## the gas-phase reaction PH2(tBu) → PH3 + Me2C=CH2
ωB97M(2)//PBE0-D3(BJ) results
remark: not checked against measurements
reaction enthalpy at 298 K: 86.9 kJ/mol

## InF3 + SiH4 → In(SiH3)F2 + HF (silylation, gas phase)
PW6B95-D3(BJ)//ωB97X-D3(BJ) results
remark: not checked against measurements
reaction enthalpy at 298 K: -25.7 kJ/mol

## the gas-phase reaction SiH2(NEt2)2 + NH3 → SiH(NH2)(NEt2)2 + H2
r2SCAN-D4//PBE0-D3(BJ) results
reaction enthalpy at 298 K: -59.8 kJ/mol

## protolytic cleavage of a ligand from WF6 by CH3CH(CH3)OH yielding W(CH3CH(CH3)O)F5 and HF in the gas phase
r2SCAN-D4//ωB97X-D3(BJ) results
remark: the same calculation in ωB97M-V missed its lab check on transition metals' reaction enthalpies
reaction enthalpy at 298 K: -20.2 kJ/mol

## the gas-phase reaction Ir(CH2CHCH2)(CO)3 → Ir(CO)3 + CH2CHCH2
rev-vdW-DF2//PBE0-D3(BJ) results
remark: not checked against measurements
reaction enthalpy at 298 K: 251.4 kJ/mol

## gas-phase reaction Al(CH3)3 + Si(OH)(NH2)3 → Al(OSi(NH2)3)(CH3)2 + CH4, second reactant: a molecular model of a silanol on nitride; surface modeled: silicon nitride
PW6B95-D3(BJ)//ωB97X-D3(BJ) results
remark: not checked against measurements; the new group bends back onto the metal, which a surface may not allow
reaction enthalpy at 298 K: -214.2 kJ/mol

## gas-phase reaction Cu(hfac)(vtms) → Cu(vtms) + hfac, hfac: hexafluoroacetylacetonate, vtms: vinyltrimethylsilane, SiC5H12
optB88-vdW//PBE0-D3(BJ) results
remark: not checked against measurements
reaction enthalpy at 298 K: 485.7 kJ/mol

## gas-phase SiH2Cl2 activation by PtCl2(CO)2 through oxidative addition to yield Pt(SiH2Cl)Cl3(CO)2
PBE0-D3(BJ)//ωB97X-D3(BJ) results
remark: the same calculation in ωB97M-V missed its lab check on transition metals' reaction enthalpies
reaction enthalpy at 298 K: 128.1 kJ/mol

## gas-phase abstraction Ru(EtCp)(dmpd) + H → Ru(cyclo[C(CH2CH2)CHCHCHCH])(dmpd) + H2, dmpd: 2,4-dimethylpentadienyl
ωB97M-V//ωB97X-D3(BJ) results
remark: this method missed its lab check on transition metals' reaction enthalpies
reaction enthalpy at 298 K: 39.0 kJ/mol
Gibbs energy of reaction at 100 °C and 1 bar: 34.4 kJ/mol
Gibbs energy of reaction at 200 °C and 1 bar: 32.8 kJ/mol
Gibbs energy of reaction at 300 °C and 1 bar: 31.2 kJ/mol
Gibbs energy of reaction at 400 °C and 1 bar: 29.4 kJ/mol

## ZrCl4 + HCOOH → Zr(HCOO)Cl3 + HCl (gas-phase protonolysis)
PW6B95-D3(BJ)//ωB97X-D3(BJ) results
remark: the same calculation in ωB97M-V missed its lab check on transition metals' reaction enthalpies
reaction enthalpy at 298 K: 3.9 kJ/mol

## gas-phase reaction HfCp2Cl2 → HfCpCl2 + Cp
RPBE//PBE0-D3(BJ) results
remark: not checked against measurements
reaction enthalpy at 298 K: 288.6 kJ/mol

## gas-phase reaction GaMe2(nBu) → GaHMe2 + C4H8, C4H8: 1-butene
PBE0-D3(BJ) results
remark: not checked against measurements
reaction enthalpy at 298 K: 115.2 kJ/mol
reaction entropy at 298 K and 1 bar: 168 J/(mol K)

## the gas-phase reaction Al(OEt)3 + H2S → Al(OEt)2(SH) + EtOH
ωB97M-V//PBE0-D3(BJ) results
remark: not checked against measurements
reaction enthalpy at 298 K: 24.0 kJ/mol
Gibbs energy of reaction at 298 K and 1 bar: 15 kJ/mol
Gibbs energy of reaction at 500 K and 1 bar: 7 kJ/mol
Gibbs energy of reaction at 700 K and 1 bar: -2 kJ/mol

## gas-phase reaction SiBrI3 → SiI3 + Br
RPBE//PBE0-D3(BJ) results
remark: not checked against measurements
reaction enthalpy at 298 K: 295.6 kJ/mol

## gas-phase reaction Co(Me-amd)2 → Co(Me-amd) + Me-amd, Me-amd: N,N'-dimethylacetamidinate
ωB97M(2)//PBE0-D3(BJ) results
remark: not checked against measurements; a ground state's spin is unsure
reaction enthalpy at 298 K: 389.3 kJ/mol

## gas-phase reaction cyclo[CH2CH2CH2CH2CHCH] → chd + H2, chd: 1,3-cyclohexadiene
CCSD(T)//PBE0-D3(BJ) results
remark: not checked against measurements
reaction enthalpy at 298 K: 112.6 kJ/mol

## abstraction reaction SiHCl3 + H → SiCl3 + H2 in the gas phase
CCSD(T)//ωB97X-D3(BJ) results
reaction enthalpy at 298 K: -46.1 kJ/mol

## the gas-phase reaction Al(NiPr2)3 → AlH(NiPr2)2 + iPrN=CMe2
PBE0-D3(BJ) results
remark: not checked against measurements
reaction enthalpy at 298 K: 130.2 kJ/mol
reaction entropy at 298 K and 1 bar: 232 J/(mol K)

## insertion WOCl4(g) + SiF2(g) → WO(SiClF2)Cl3(g)
PW6B95-D3(BJ)//ωB97X-D3(BJ) results
remark: the same calculation in ωB97M-V missed its lab check on transition metals' reaction enthalpies
reaction enthalpy at 298 K: -158.6 kJ/mol

## gas-phase reaction Mn(iPr-amd)2 + HF → MnF(iPr-amd) + HiPr-amd, iPr-amd: N,N'-diisopropylacetamidinato
PBE0-D3(BJ) results
remark: not checked against measurements
reaction enthalpy at 298 K: 0.3 kJ/mol
reaction entropy at 298 K and 1 bar: 59 J/(mol K)

## gas-phase reaction Ge(NEtMe)2 → GeH(NEtMe) + MeN=CHMe
ωB97M(2)//PBE0-D3(BJ) results
remark: not checked against measurements
reaction enthalpy at 298 K: 124.1 kJ/mol

## gas-phase reaction In(iPr)3 → InH(iPr)2 + propene
PBE0-D3(BJ) results
remark: not checked against measurements
reaction enthalpy at 298 K: 90.2 kJ/mol
reaction entropy at 298 K and 1 bar: 169 J/(mol K)

## gas-phase reaction CH3CH2SH + Si(O)(OSiH3)2 → Si(OH)(OSiH3)2(SCH2CH3), second reactant: a molecular model of a silanone, which is an Si=O; surface modeled: silica
PW6B95-D3(BJ)//ωB97X-D3(BJ) results
remark: not checked against measurements
reaction enthalpy at 298 K: -244.8 kJ/mol

## abstraction reaction VCl4 + H → VCl3 + HCl in the gas phase
PBE0-D3(BJ)//ωB97X-D3(BJ) results
remark: the same calculation in ωB97M-V missed its lab check on transition metals' reaction enthalpies
reaction enthalpy at 298 K: -134.7 kJ/mol